Computed values

| compound | system | functional | remark | smallest pseudocubic lattice constant [Å] | pseudocubic lattice parameter bpc, with apc ≤ bpc ≤ cpc [Å] | long-axis lattice parameter of the pseudocubic cell [Å] |
|---|---|---|---|---|---|---|
| Hf0.5Zr0.5O2 + 6.25 at.% La (cation basis), orthorhombic Pbca, antipolar, with 1.56% of O sites empty to balance the dopant charge | clamped to the polar phase's (111) plane at -2% biaxial strain, in its own lowest orientation, one quasi-random Hf15Zr15La2O63 cell | DFT (r2SCAN) | not checked against measurements | 5.018 | 5.084 | 5.246 |
| P21/c monoclinic phase of Hf0.5Zr0.5O2 with Y dopants on 3.12% of cation sites and Ta co-dopants on 3.12% | stress-free, one quasi-random Hf15Zr15YTaO64 cell | r2SCAN+rVV10 | not checked against measurements | 5.113 | 5.212 | 5.273 |
| scandium-doped tetragonal ZrO2 (space group P42/nmc) with Sc on 6.25% of its cation sites and compensating vacancies on 1.56% of its O sites | clamped to the polar phase's (111) plane at +1% biaxial strain, in its own lowest orientation, one quasi-random Zr30Sc2O63 cell | DFT (r2SCAN) | not checked against measurements | 5.108 | 5.112 | 5.226 |
| P21/c monoclinic phase of ZrO2 with Y dopants at 6.25% of cation sites and charge-neutralizing O vacancies at 1.56% of sites | stress-free, one quasi-random Zr30Y2O63 cell | r2SCAN+rVV10 | - | 5.169 | 5.227 | 5.328 |
| ZrO2 + 12.5 at.% Er (cation basis), orthorhombic Pbca, antipolar, with 3.12% of O sites empty to balance the dopant charge | stress-free, one quasi-random Zr28Er4O62 cell | DFT (r2SCAN) | not checked against measurements | 5.103 | 5.149 | 5.269 |
| Ce-doped orthorhombic Pbcn HfO2 with 9.38% of cation sites doped | stress-free, one quasi-random Hf29Ce3O64 cell | DFT (r2SCAN) | - | 4.961 | 5.248 | 5.732 |
| monoclinic (P21/c) HfO2 with Y on 6.25% of the cation sites and Nb on 6.25% of the cation sites | stress-free, one quasi-random Hf28Y2Nb2O64 cell | DFT-PBEsol | not checked against measurements | 5.108 | 5.185 | 5.279 |
| antipolar o-HfO2 (Pbca) with 3.12% of cation sites occupied by Al and 3.12% by Nb | stress-free, one quasi-random Hf30AlNbO64 cell | DFT (r2SCAN) | not checked against measurements | 4.994 | 5.051 | 5.211 |
| zirconium-doped HfO2 in the monoclinic P21/c structure (25% of cation sites, layer-by-layer filling of adjoining cation planes perpendicular to the ferroelectric phase's a axis) | stress-free, Hf24Zr8O64 cell | DFT-PBEsol | - | 5.106 | 5.183 | 5.280 |
| lutetium-doped o-Hf0.5Zr0.5O2 (Pbcn), dopant content 6.25% of cation sites, compensating oxygen-vacancy content 1.56% of oxygen sites | stress-free, one quasi-random Hf15Zr15Lu2O63 cell | DFT-PBEsol | not checked against measurements | 4.974 | 5.211 | 5.673 |
| antipolar o-ZrO2 (Pbca) with 12.5% of cation sites occupied by Lu and 12.5% by Ta | stress-free, one quasi-random Zr24Lu4Ta4O64 cell | DFT (LDA) | not checked against measurements | 4.983 | 5.033 | 5.203 |
| ZrO2 in the antipolar Pbca structure with a cation-site Ti doping level of 25% | stress-free, one quasi-random Zr24Ti8O64 cell | DFT (r2SCAN) | not checked against measurements | 4.959 | 5.031 | 5.198 |